Q: What does DFT (r2SCAN) give for RhTe$_{2}$ [Fm$\bar{3}$m]?
A: The total magnetic moment per atom is 0.00 μB per atom.

Q: What does DD-r2SCANH give for BK$_{2}$NaP$_{2}$ [P4/mbm]?
A: The minimum direct energy gap less the fundamental gap with the dielectric-dependent hybrid DD-r²SCANH is 0.11 eV.